Q: What does r2SCAN give for NbN on 1.4 nm HfO2 and 0.8 nm SiO2, oxygen plane with 1 C and 2 N, contact plane with 4 Hf, second plane with 4 C?
A: The threshold gate voltage is -0.274 V and the effective work function is 3.93 eV.